Calculations on an O atom (neighbours Ga at 1.84 Å (which has 4 O), Zn at 2.06 Å (5 O), In at 2.10 Å (5 O); 3.33 Å from the defect) at an O vacancy (charge +1; the missing O was bonded to 3 In and 1 Zn; nearest metals Zn at 1.8 Å, In at 2.2 Å, In at 2.4 Å, In at 2.5 Å and Zn at 3.0 Å) in InGaZnO₄ (amorphous) with HSE06 on r2SCAN geometries (remark: not checked against measurements; a learned potential made the glass; this form is never the stable one in HSE06) yield an A_iso(¹⁷O) of -34.1 MHz, a smallest-magnitude principal component of the oxygen-17 hyperfine interaction of -24.1 MHz, a ¹⁷O hyperfine principal value (intermediate in magnitude) of -24.3 MHz and a ¹⁷O hyperfine principal value (largest in magnitude) of -53.8 MHz.

With r²SCAN, we obtain for an O atom (neighbours Ga at 1.85 Å (which has 5 O), Ga at 1.90 Å (4 O), Ga at 1.93 Å (3 O); 3.27 Å from the defect) at an O vacancy (charge +1; the missing O was bonded to 3 Ga; nearest metals Ga at 1.7 Å, Ga at 2.4 Å, Zn at 3.3 Å, Zn at 3.4 Å and Ga at 3.5 Å) in non-crystalline Ga-Zn oxide of metal composition Ga:Zn = 2:1 (remark: not checked against measurements; a learned potential made the glass; this form is never the stable one in HSE06) an A_iso(¹⁷O) of -63.9 MHz, a smallest-magnitude principal component of the oxygen-17 hyperfine interaction of -53.2 MHz, a ¹⁷O hyperfine principal value (intermediate in magnitude) of -53.3 MHz and a ¹⁷O hyperfine principal value (largest in magnitude) of -85.2 MHz.

Calculations on an O atom (neighbours Ga at 1.84 Å (which has 4 O), Ga at 1.86 Å (4 O), In at 2.13 Å (5 O); 5.37 Å from the defect) at an O vacancy holding one H (charge 0; as H on metal; the missing O was bonded to 3 Ga; nearest metals Ga at 1.7 Å, Ga at 1.8 Å, Ga at 2.2 Å, Ga at 3.4 Å and Ga at 3.5 Å) in non-crystalline In-Ga oxide of metal composition In:Ga = 1:5 with LAK on r2SCAN geometries (remark: not checked against measurements; a learned potential made the glass; it may ionize in a larger cell; this form is never the stable one in HSE06) yield an A_iso(¹⁷O) of -122 MHz, a smallest-magnitude principal component of the oxygen-17 hyperfine interaction of -113 MHz, a ¹⁷O hyperfine principal value (intermediate in magnitude) of -114 MHz and a ¹⁷O hyperfine principal value (largest in magnitude) of -139 MHz.

With r²SCAN, we obtain for an O atom (neighbours Zn at 1.93 Å (which has 4 O), Zn at 2.05 Å (4 O), In at 2.07 Å (4 O), Zn at 2.39 Å (5 O); 2.74 Å from the defect) at interstitial H (charge 0; as H on metal; nearest metals In at 2.2 Å, Ga at 2.7 Å, Ga at 2.9 Å, Zn at 3.0 Å and Zn at 3.0 Å) in amorphous 1:3:2 indium-gallium-zinc oxide (remark: a learned potential made the glass; this form is never the stable one in HSE06) an A_iso(¹⁷O) of -6.9 MHz, a smallest-magnitude principal component of the oxygen-17 hyperfine interaction of 5.7 MHz, a ¹⁷O hyperfine principal value (intermediate in magnitude) of 5.8 MHz and a ¹⁷O hyperfine principal value (largest in magnitude) of -32.0 MHz.

Calculations on an O atom (neighbours Ga at 1.87 Å (which has 5 O), Zn at 1.87 Å (4 O), Ga at 1.88 Å (3 O); 3.17 Å from the defect) at an O vacancy (charge +1; the missing O was bonded to 3 Ga; nearest metals Ga at 2.0 Å, Ga at 2.4 Å, Ga at 2.5 Å, Ga at 3.1 Å and Zn at 3.5 Å) in amorphous Ga-Zn oxide (Ga:Zn = 5:1) with LAK on r2SCAN geometries (remark: not checked against measurements; a learned potential made the glass; this form is never the stable one in HSE06) yield an A_iso(¹⁷O) of -65.4 MHz, a smallest-magnitude principal component of the oxygen-17 hyperfine interaction of -52.1 MHz, a ¹⁷O hyperfine principal value (intermediate in magnitude) of -52.4 MHz and a ¹⁷O hyperfine principal value (largest in magnitude) of -91.8 MHz.

Calculations on an O atom (neighbours Zn at 1.89 Å (which has 2 O), Zn at 2.00 Å (4 O), Zn at 2.00 Å (4 O), Zn at 2.02 Å (4 O); 3.13 Å from the defect) at an O vacancy (charge +1; the missing O was bonded to 1 In and 3 Zn; nearest metals Zn at 1.9 Å, Zn at 2.5 Å, In at 2.5 Å, Zn at 2.7 Å and Zn at 3.0 Å) in non-crystalline In-Zn oxide of metal composition In:Zn = 1:2 with r²SCAN (remark: not checked against measurements; a learned potential made the glass; this form is never the stable one in HSE06) yield an A_iso(¹⁷O) of -30.7 MHz, a smallest-magnitude principal component of the oxygen-17 hyperfine interaction of -20.8 MHz, a ¹⁷O hyperfine principal value (intermediate in magnitude) of -21.2 MHz and a ¹⁷O hyperfine principal value (largest in magnitude) of -50.1 MHz.

Calculations on an O atom (neighbours Ga at 1.84 Å (which has 5 O), Ga at 1.87 Å (5 O), In at 2.19 Å (6 O); H at 2.29 Å; 2.29 Å from the defect) at interstitial H (charge 0; as H on metal; nearest metals Ga at 2.0 Å, Ga at 2.7 Å, Ga at 2.8 Å, Ga at 3.0 Å and Ga at 3.1 Å) in non-crystalline In-Ga oxide of metal composition In:Ga = 1:2 with HSE06 on r2SCAN geometries (remark: a learned potential made the glass; this form is never the stable one in HSE06) yield an A_iso(¹⁷O) of -17.7 MHz, a smallest-magnitude principal component of the oxygen-17 hyperfine interaction of -10.0 MHz, a ¹⁷O hyperfine principal value (intermediate in magnitude) of -10.0 MHz and a ¹⁷O hyperfine principal value (largest in magnitude) of -33.2 MHz.

Calculations on an O atom (neighbours Ga at 1.93 Å (which has 5 O), In at 2.08 Å (4 O), In at 2.24 Å (6 O), In at 2.30 Å (5 O); 2.91 Å from the defect) at an O vacancy (charge +1; the missing O was bonded to 3 In; nearest metals In at 2.1 Å, In at 2.3 Å, In at 2.4 Å, In at 2.8 Å and Ga at 3.7 Å) in non-crystalline In-Ga oxide of metal composition In:Ga = 3:1 with LAK on r2SCAN geometries (remark: not checked against measurements; a learned potential made the glass; it may ionize in a larger cell; this form is never the stable one in HSE06) yield an A_iso(¹⁷O) of -68.2 MHz, a smallest-magnitude principal component of the oxygen-17 hyperfine interaction of -56.9 MHz, a ¹⁷O hyperfine principal value (intermediate in magnitude) of -57.2 MHz and a ¹⁷O hyperfine principal value (largest in magnitude) of -90.6 MHz.

Calculations on an O atom (neighbours Ga at 1.80 Å (which has 3 O), In at 2.13 Å (6 O), In at 2.61 Å (6 O); 3.09 Å from the defect) at an O vacancy (charge +1; the missing O was bonded to 2 In and 2 Ga; nearest metals Ga at 1.8 Å, Ga at 1.9 Å, In at 2.2 Å, In at 2.4 Å and Ga at 3.5 Å) in amorphous 3:2:1 indium-gallium-zinc oxide with LAK on r2SCAN geometries (remark: not checked against measurements; a learned potential made the glass; this form is never the stable one in HSE06) yield an A_iso(¹⁷O) of -50.2 MHz, a smallest-magnitude principal component of the oxygen-17 hyperfine interaction of -37.2 MHz, a ¹⁷O hyperfine principal value (intermediate in magnitude) of -37.3 MHz and a ¹⁷O hyperfine principal value (largest in magnitude) of -76.1 MHz.

Calculations on an O atom (neighbours Ga at 1.85 Å (which has 4 O), Ga at 1.86 Å (5 O), Zn at 2.05 Å (4 O); H at 2.14 Å; 2.14 Å from the defect) at interstitial H (charge 0; as H on metal; nearest metals Zn at 1.8 Å, Ga at 2.7 Å, Zn at 2.9 Å, In at 2.9 Å and In at 3.2 Å) in amorphous In-Ga-Zn oxide (In:Ga:Zn = 1:1:2) with r²SCAN (remark: a learned potential made the glass; the structure isn't a minimum in HSE06; this form is never the stable one in HSE06) yield an A_iso(¹⁷O) of -48.3 MHz, a smallest-magnitude principal component of the oxygen-17 hyperfine interaction of -34.1 MHz, a ¹⁷O hyperfine principal value (intermediate in magnitude) of -34.2 MHz and a ¹⁷O hyperfine principal value (largest in magnitude) of -76.7 MHz.

With HSE06 on r2SCAN geometries, we obtain for an O atom (neighbours Ga at 1.86 Å (which has 3 O), Zn at 2.01 Å (4 O), Zn at 2.02 Å (4 O), Zn at 2.05 Å (4 O); 3.18 Å from the defect) at an O vacancy (charge +1; the missing O was bonded to 3 Ga; nearest metals Ga at 1.6 Å, Ga at 1.9 Å, Ga at 2.4 Å, Zn at 3.5 Å and Zn at 3.7 Å) in non-crystalline Ga-Zn oxide of metal composition Ga:Zn = 1:2 (remark: not checked against measurements; a learned potential made the glass; this form is never the stable one in HSE06) an A_iso(¹⁷O) of -46.5 MHz, a smallest-magnitude principal component of the oxygen-17 hyperfine interaction of -30.5 MHz, a ¹⁷O hyperfine principal value (intermediate in magnitude) of -30.5 MHz and a ¹⁷O hyperfine principal value (largest in magnitude) of -78.4 MHz.

Calculations on an O atom (neighbours In at 2.13 Å (which has 5 O), In at 2.14 Å (6 O), In at 2.18 Å (4 O), Zn at 2.23 Å (4 O); 2.82 Å from the defect) at an O vacancy (charge +1; the missing O was bonded to 3 In and 1 Zn; nearest metals In at 2.1 Å, In at 2.5 Å, Zn at 2.6 Å, In at 2.9 Å and Zn at 3.4 Å) in amorphous In-Zn oxide (In:Zn = 1:1) with r²SCAN (remark: not checked against measurements; a learned potential made the glass; it may ionize in a larger cell; this form is never the stable one in HSE06) yield an A_iso(¹⁷O) of -65.1 MHz, a smallest-magnitude principal component of the oxygen-17 hyperfine interaction of -54.5 MHz, a ¹⁷O hyperfine principal value (intermediate in magnitude) of -54.6 MHz and a ¹⁷O hyperfine principal value (largest in magnitude) of -86.2 MHz.

With LAK on r2SCAN geometries, we obtain for an O atom (neighbours Ga at 1.86 Å (which has 5 O), Ga at 1.88 Å (3 O), In at 2.08 Å (5 O); 3.38 Å from the defect) at an O vacancy holding one H (charge 0; as H on metal; the missing O was bonded to 1 In, 1 Ga and 1 Zn; nearest metals Ga at 1.7 Å, In at 1.8 Å, Zn at 2.1 Å, Ga at 3.5 Å and Zn at 3.6 Å) in amorphous 1:4:1 indium-gallium-zinc oxide (remark: not checked against measurements; a learned potential made the glass; it may ionize in a larger cell; this form is never the stable one in HSE06) an A_iso(¹⁷O) of -44.9 MHz, a smallest-magnitude principal component of the oxygen-17 hyperfine interaction of -37.1 MHz, a ¹⁷O hyperfine principal value (intermediate in magnitude) of -37.4 MHz and a ¹⁷O hyperfine principal value (largest in magnitude) of -60.1 MHz.

Calculations on an O atom (neighbours Ga at 1.83 Å (which has 3 O), Ga at 1.86 Å (4 O), Zn at 2.18 Å (4 O); 2.8 Å from the defect) at an O vacancy (charge +1; the missing O was bonded to 1 Ga and 2 Zn; nearest metals Zn at 1.7 Å, Ga at 1.9 Å, Zn at 2.1 Å, Ga at 3.1 Å and Ga at 3.4 Å) in non-crystalline Ga-Zn oxide of metal composition Ga:Zn = 1:1 with HSE06 on r2SCAN geometries (remark: not checked against measurements; a learned potential made the glass; this form is never the stable one in HSE06) yield an A_iso(¹⁷O) of -34.8 MHz, a smallest-magnitude principal component of the oxygen-17 hyperfine interaction of -19.0 MHz, a ¹⁷O hyperfine principal value (intermediate in magnitude) of -19.6 MHz and a ¹⁷O hyperfine principal value (largest in magnitude) of -65.6 MHz.

Calculations on an O atom (neighbours Ga at 1.86 Å (which has 4 O), Zn at 1.94 Å (3 O), Zn at 2.05 Å (4 O), Zn at 2.06 Å (4 O); 2.91 Å from the defect) at an O vacancy (charge +1; the missing O was bonded to 2 In and 2 Zn; nearest metals Zn at 1.8 Å, Zn at 1.9 Å, In at 2.2 Å, In at 2.6 Å and Ga at 3.3 Å) in amorphous 2:1:2 indium-gallium-zinc oxide with LAK on r2SCAN geometries (remark: not checked against measurements; a learned potential made the glass; it may ionize in a larger cell; this form is never the stable one in HSE06) yield an A_iso(¹⁷O) of -63.5 MHz, a smallest-magnitude principal component of the oxygen-17 hyperfine interaction of -54.7 MHz, a ¹⁷O hyperfine principal value (intermediate in magnitude) of -54.8 MHz and a ¹⁷O hyperfine principal value (largest in magnitude) of -81.1 MHz.

With LAK on r2SCAN geometries, we obtain for an O atom (neighbours Zn at 2.02 Å (which has 4 O), Zn at 2.03 Å (4 O), In at 2.21 Å (6 O), In at 2.31 Å (5 O); 3.19 Å from the defect) at an O vacancy (charge +1; the missing O was bonded to 2 In and 2 Zn; nearest metals In at 2.0 Å, Zn at 2.0 Å, In at 2.5 Å, Zn at 2.7 Å and Zn at 3.1 Å) in amorphous 5:1:6 indium-gallium-zinc oxide (remark: not checked against measurements; a learned potential made the glass; it may ionize in a larger cell; this form is never the stable one in HSE06) an A_iso(¹⁷O) of -57.5 MHz, a smallest-magnitude principal component of the oxygen-17 hyperfine interaction of -51.4 MHz, a ¹⁷O hyperfine principal value (intermediate in magnitude) of -51.6 MHz and a ¹⁷O hyperfine principal value (largest in magnitude) of -69.4 MHz.

With LAK on r2SCAN geometries, we obtain for an O atom (neighbours Ga at 1.89 Å (which has 4 O), Zn at 1.98 Å (4 O), Zn at 2.03 Å (4 O), Zn at 2.10 Å (3 O); 3.37 Å from the defect) at an O vacancy (charge +1; the missing O was bonded to 4 Zn; nearest metals Zn at 1.8 Å, Zn at 2.3 Å, Zn at 2.5 Å, Zn at 2.7 Å and Zn at 3.1 Å) in non-crystalline Ga-Zn oxide of metal composition Ga:Zn = 1:5 (remark: not checked against measurements; a learned potential made the glass; it may ionize in a larger cell; this form is never the stable one in HSE06) an A_iso(¹⁷O) of -85.0 MHz, a smallest-magnitude principal component of the oxygen-17 hyperfine interaction of -80.0 MHz, a ¹⁷O hyperfine principal value (intermediate in magnitude) of -80.0 MHz and a ¹⁷O hyperfine principal value (largest in magnitude) of -95.0 MHz.

Calculations on an O atom (neighbours Ga at 1.86 Å (which has 4 O), Ga at 1.87 Å (3 O), Ga at 1.91 Å (4 O); 3.36 Å from the defect) at an O vacancy holding one H (charge 0; as H on metal; the missing O was bonded to 3 Ga; nearest metals Ga at 1.7 Å, Ga at 2.0 Å, Ga at 2.2 Å, Ga at 3.0 Å and Ga at 3.4 Å) in amorphous Ga2O3 with r²SCAN (remark: not checked against measurements; a learned potential made the glass; this form is never the stable one in HSE06) yield an A_iso(¹⁷O) of -71.8 MHz, a smallest-magnitude principal component of the oxygen-17 hyperfine interaction of -59.3 MHz, a ¹⁷O hyperfine principal value (intermediate in magnitude) of -59.5 MHz and a ¹⁷O hyperfine principal value (largest in magnitude) of -96.6 MHz.

With LAK on r2SCAN geometries, we obtain for an O atom (neighbours Zn at 1.85 Å (which has 3 O), In at 2.06 Å (4 O), In at 2.10 Å (6 O); 3.24 Å from the defect) at an O vacancy holding one H (charge 0; as H on metal; the missing O was bonded to 1 In and 2 Ga; nearest metals In at 2.0 Å, Zn at 2.2 Å, In at 3.1 Å, Ga at 3.2 Å and Ga at 3.2 Å) in amorphous 2:3:1 indium-gallium-zinc oxide (remark: not checked against measurements; a learned potential made the glass; this form is never the stable one in HSE06) an A_iso(¹⁷O) of -63.0 MHz, a smallest-magnitude principal component of the oxygen-17 hyperfine interaction of -53.2 MHz, a ¹⁷O hyperfine principal value (intermediate in magnitude) of -53.4 MHz and a ¹⁷O hyperfine principal value (largest in magnitude) of -82.3 MHz.

With HSE06 on r2SCAN geometries, we obtain for an O atom (neighbours In at 2.12 Å (which has 5 O), In at 2.14 Å (5 O), Zn at 2.14 Å (5 O), In at 2.23 Å (6 O); 3.18 Å from the defect) at an O vacancy (charge +1; the missing O was bonded to 1 In, 2 Ga and 1 Zn; nearest metals Ga at 1.8 Å, In at 1.9 Å, Ga at 2.5 Å, Zn at 2.6 Å and Ga at 3.8 Å) in amorphous In-Ga-Zn oxide (In:Ga:Zn = 1:2:1) (remark: not checked against measurements; a learned potential made the glass; this form is never the stable one in HSE06) an A_iso(¹⁷O) of -27.2 MHz, a smallest-magnitude principal component of the oxygen-17 hyperfine interaction of -17.6 MHz, a ¹⁷O hyperfine principal value (intermediate in magnitude) of -17.8 MHz and a ¹⁷O hyperfine principal value (largest in magnitude) of -46.2 MHz.

With HSE06 on r2SCAN geometries, we obtain for an O atom (neighbours Zn at 1.93 Å (which has 4 O), In at 2.11 Å (5 O), In at 2.14 Å (5 O); H at 2.25 Å; 2.25 Å from the defect) at interstitial H (charge 0; as H on metal; nearest metals Zn at 1.7 Å, In at 2.5 Å, In at 2.7 Å, Zn at 2.9 Å and In at 3.1 Å) in amorphous 4:1:1 indium-gallium-zinc oxide (remark: a learned potential made the glass; the structure isn't a minimum in HSE06; this form is never the stable one in HSE06) an A_iso(¹⁷O) of -47.0 MHz, a smallest-magnitude principal component of the oxygen-17 hyperfine interaction of -17.0 MHz, a ¹⁷O hyperfine principal value (intermediate in magnitude) of -18.0 MHz and a ¹⁷O hyperfine principal value (largest in magnitude) of -107 MHz.

Calculations on an O atom (neighbours Ga at 1.85 Å (which has 4 O), Zn at 1.89 Å (2 O), Zn at 1.90 Å (4 O); 3.25 Å from the defect) at an O vacancy holding one H (charge 0; as H on metal; the missing O was bonded to 1 Ga and 3 Zn; nearest metals Zn at 1.6 Å, Zn at 1.7 Å, Zn at 1.8 Å, Zn at 3.5 Å and Zn at 3.5 Å) in amorphous In-Ga-Zn oxide (In:Ga:Zn = 1:3:6) with r²SCAN (remark: not checked against measurements; a learned potential made the glass; this form is never the stable one in HSE06) yield an A_iso(¹⁷O) of -50.7 MHz, a smallest-magnitude principal component of the oxygen-17 hyperfine interaction of -41.7 MHz, a ¹⁷O hyperfine principal value (intermediate in magnitude) of -42.3 MHz and a ¹⁷O hyperfine principal value (largest in magnitude) of -68.2 MHz.

Calculations on an O atom (neighbours Zn at 1.86 Å (which has 4 O), Zn at 1.88 Å (3 O), Zn at 1.94 Å (4 O); 3.07 Å from the defect) at an O vacancy (charge +1; the missing O was bonded to 4 Zn; nearest metals Zn at 1.7 Å, Zn at 2.0 Å, Zn at 2.4 Å, Zn at 2.5 Å and Zn at 3.4 Å) in amorphous In-Zn oxide (In:Zn = 1:3) with HSE06 on r2SCAN geometries (remark: not checked against measurements; a learned potential made the glass; this form is never the stable one in HSE06) yield an A_iso(¹⁷O) of -45.2 MHz, a smallest-magnitude principal component of the oxygen-17 hyperfine interaction of -33.8 MHz, a ¹⁷O hyperfine principal value (intermediate in magnitude) of -34.4 MHz and a ¹⁷O hyperfine principal value (largest in magnitude) of -67.3 MHz.

Calculations on an O atom (neighbours Zn at 1.96 Å (which has 4 O), Zn at 1.98 Å (4 O), Zn at 1.99 Å (4 O), In at 2.21 Å (4 O); 3.1 Å from the defect) at an O vacancy (charge +1; the missing O was bonded to 1 In and 3 Zn; nearest metals Zn at 2.0 Å, In at 2.0 Å, Zn at 2.3 Å, Zn at 2.4 Å and Zn at 3.6 Å) in non-crystalline In-Zn oxide of metal composition In:Zn = 1:5 with HSE06 on r2SCAN geometries (remark: not checked against measurements; a learned potential made the glass; this form is never the stable one in HSE06) yield an A_iso(¹⁷O) of -33.8 MHz, a smallest-magnitude principal component of the oxygen-17 hyperfine interaction of -24.7 MHz, a ¹⁷O hyperfine principal value (intermediate in magnitude) of -24.7 MHz and a ¹⁷O hyperfine principal value (largest in magnitude) of -52.1 MHz.

With r²SCAN, we obtain for an O atom (neighbours Ga at 1.83 Å (which has 4 O), Zn at 1.92 Å (3 O), Zn at 1.97 Å (3 O); 3.11 Å from the defect) at an O vacancy (charge +1; the missing O was bonded to 3 In and 1 Zn; nearest metals Zn at 1.9 Å, In at 2.0 Å, In at 2.4 Å, In at 2.7 Å and Zn at 3.5 Å) in amorphous 2:1:1 indium-gallium-zinc oxide (remark: not checked against measurements; a learned potential made the glass; this form is never the stable one in HSE06) an A_iso(¹⁷O) of -37.9 MHz, a smallest-magnitude principal component of the oxygen-17 hyperfine interaction of -28.3 MHz, a ¹⁷O hyperfine principal value (intermediate in magnitude) of -28.6 MHz and a ¹⁷O hyperfine principal value (largest in magnitude) of -56.6 MHz.

With LAK on r2SCAN geometries, we obtain for an O atom (neighbours Ga at 1.84 Å (which has 4 O), Ga at 1.87 Å (4 O), In at 2.16 Å (5 O); 2.34 Å from the defect) at interstitial H (charge 0; as H on metal; nearest metals Ga at 1.9 Å, Ga at 2.5 Å, In at 2.7 Å, Ga at 2.7 Å and In at 2.7 Å) in non-crystalline In-Ga oxide of metal composition In:Ga = 1:1 (remark: a learned potential made the glass; this form is never the stable one in HSE06) an A_iso(¹⁷O) of -32.6 MHz, a smallest-magnitude principal component of the oxygen-17 hyperfine interaction of -21.7 MHz, a ¹⁷O hyperfine principal value (intermediate in magnitude) of -21.8 MHz and a ¹⁷O hyperfine principal value (largest in magnitude) of -54.3 MHz.

With r²SCAN, we obtain for an O atom (neighbours Zn at 1.96 Å (which has 3 O), Zn at 1.97 Å (4 O), In at 2.20 Å (4 O); 2.6 Å from the defect) at an O vacancy (charge +1; the missing O was bonded to 1 In and 2 Zn; nearest metals Zn at 1.6 Å, In at 2.0 Å, Zn at 2.5 Å, Zn at 3.3 Å and Zn at 3.4 Å) in amorphous In-Ga-Zn oxide (In:Ga:Zn = 2:1:3) (remark: not checked against measurements; a learned potential made the glass; the structure isn't a minimum in HSE06; it may ionize in a larger cell; this form is never the stable one in HSE06) an A_iso(¹⁷O) of -116 MHz, a smallest-magnitude principal component of the oxygen-17 hyperfine interaction of -94.0 MHz, a ¹⁷O hyperfine principal value (intermediate in magnitude) of -94.0 MHz and a ¹⁷O hyperfine principal value (largest in magnitude) of -158 MHz.

Calculations on an O atom (neighbours Zn at 1.92 Å (which has 4 O), Zn at 2.10 Å (4 O), In at 2.12 Å (5 O), In at 2.29 Å (4 O); 2.8 Å from the defect) at an O vacancy (charge +1; the missing O was bonded to 3 In and 1 Zn; nearest metals In at 1.9 Å, In at 2.1 Å, In at 2.7 Å, Zn at 2.7 Å and In at 3.6 Å) in amorphous In-Ga-Zn oxide (In:Ga:Zn = 5:1:3) with HSE06 on r2SCAN geometries (remark: not checked against measurements; a learned potential made the glass; it may ionize in a larger cell; this form is never the stable one in HSE06) yield an A_iso(¹⁷O) of -51.1 MHz, a smallest-magnitude principal component of the oxygen-17 hyperfine interaction of -41.7 MHz, a ¹⁷O hyperfine principal value (intermediate in magnitude) of -42.0 MHz and a ¹⁷O hyperfine principal value (largest in magnitude) of -69.6 MHz.